[r²SCAN] monoclinic CsZnAs(010) (space group C2/m), film thickness 10.4 Å: ionization energy = 3.52 eV
[rVV10] La2GeI2 (space group P-3m1), sheet, 3 layers: ionization energy = 4.95 eV
[GGA-PBEsol] rhombohedral CuInO₃(11-20) (space group R3m), film thickness 8.5 Å (remark: doubtful: the cells may differ in a second way, such as a distortion that only some of them made, so their differences needn't come from the stated change): ionization energy = 5.87 eV
[HSE03] orthorhombic AlSiP₃(001) (space group Pnma), film thickness 9.1 Å: ionization energy = 5.41 eV
[DFT-LDA] tetragonal NaZnAsO₄ (sodium zinc arsenate) (space group I-4), (100) facet, film thickness 5.1 Å: ionization energy = 6.15 eV
[r²SCAN] tetragonal Ti₂GeO₆(001) (space group P4₂/mnm), film thickness 8.8 Å: ionization energy = 6.70 eV
[r²SCAN] Ca2MgWO6 (space group P21/c), (010) surface, 5.6 Å film: ionization energy = 5.22 eV
[HSE] ScAgTe2 (space group P-421m), (100) surface, 13.4 Å film: ionization energy = 5.72 eV
[HSE] trigonal Rb₂NaMnH₆(11-20) (space group P-3m1), film thickness 5.9 Å: ionization energy = 3.15 eV
[GGA-PBEsol] SnWMoS₆, neutral V_{S} (next to 1 Sn and 2 W) in a sheet, 27-atom simulation cell: ionization energy = 5.38 eV
[r2SCAN+rVV10] Cs2ScAgF6 (space group Fm-3m), (110) surface, 6.3 Å film: ionization energy = 6.65 eV
[AM05] BiVO4 (space group C2), (100) surface, 9.5 Å film: ionization energy = 6.99 eV
[rVV10] monoclinic MgSb₂F₈ (space group C2/m), ultrathin sheet, number of layers: 1: ionization energy = 7.08 eV
[HSE] Mg2TaN3, (100) film, about 10 Å thick ({11-20} on the underlying hexagonal axes), with Zn for the outermost Mg: ionization energy = 6.56 eV
[r²SCAN] trigonal Cd₂Hg₂SSe₃(11-20) (space group P3m1), film thickness 8.6 Å: ionization energy = 5.95 eV
[HSE06+D3] rhombohedral LaH₂Cl (space group R-3m), ultrathin sheet, 3L: ionization energy = 6.59 eV